Computed values

Within PET-OMat-S (machine-learned potential), V2Sn3S10 (C2/m) (remark: doubtful: it includes the strain energy of another functional's geometry) is found to have an E_f of -0.51 eV per atom. Within PBEsol, CuAu3InSb (R3m) is found to have an E_f of -0.02 eV per atom. Within HSE06, Ta3Nb2V2N7 (P3m1) is found to have an E_f of -1.24 eV per atom. Within r2SCAN+SOC, ordered HfPt6Al0.5Ga0.5 (I4/mmm) is found to have an E_f of -0.85 eV per atom. Within r²SCAN, Ba3In2AsP3 (Cm) is found to have an E_f of -0.98 eV per atom. Within r²SCAN, BaB2GeO6 (R-3) is found to have an E_f of -2.57 eV per atom. Ta4Mo3Ir (Pmmm) was studied in rVV10 (remark: doubtful: it includes the strain energy of another functional's geometry), where its E_f equals -0.30 eV per atom. Within r²SCAN, Sn5Si6Ge (P1) (remark: doubtful: it includes the strain energy of another functional's geometry) is found to have an E_f of 0.29 eV per atom. Sr5Ca (P4/mmm) was studied in PBEsol, where its E_f equals 0.01 eV per atom. Within PBEsol, BiSbV2O8 (Pnc2) is found to have an E_f of -1.93 eV per atom. SrHgPb (P63mc) was studied in r2SCAN-L (remark: doubtful: it includes the strain energy of another functional's geometry), where its E_f equals -0.47 eV per atom. Within LDA, MgZr3Ir2NiAl2 (Amm2) (remark: doubtful: it includes the strain energy of another functional's geometry) is found to have an E_f of -0.73 eV per atom. In6AlGaAs6P2 (I4/mmm) was studied in MS1 (remark: doubtful: it includes the strain energy of another functional's geometry), where its E_f equals -0.02 eV per atom. CuIn3 (P21/m) was studied in r2SCAN+D4, where its E_f equals 0.02 eV per atom. MnRh2Pd6 (C2/m) was studied in r²SCAN (remark: not the ground state), where its E_f equals -0.10 eV per atom. LaAu3Al3 (Pmmn) was studied in PBEsol, where its E_f equals -0.70 eV per atom. Mo2AsP2 (Cm) was studied in r²SCAN, where its E_f equals -0.46 eV per atom. Within MS-B86bl, Ag8Sn (I4/mmm) (remark: doubtful: it includes the strain energy of another functional's geometry) is found to have an E_f of -0.02 eV per atom. Sc5Sb4Te (I4/m) was studied in r²SCAN, where its E_f equals -1.19 eV per atom. Within PBEsol+SOC, Ba2Cd (I4/mmm) is found to have an E_f of -0.23 eV per atom. Cs2GeBr6 (Fm-3m) was studied in PBEsol, where its E_f equals -1.30 eV per atom. Within rev-vdW-DF2, YPd2Ge2 (I4/mmm) (remark: doubtful: it includes the strain energy of another functional's geometry) is found to have an E_f of -0.81 eV per atom. Pt2NiTe6 (P-31m) was studied in SevenNet-0 (machine-learned potential), where its E_f equals -0.39 eV per atom. Within LDA, zinc metastannate (ZnSnO3) (Pnc2) (remark: doubtful: it includes the strain energy of another functional's geometry) is found to have an E_f of -1.86 eV per atom.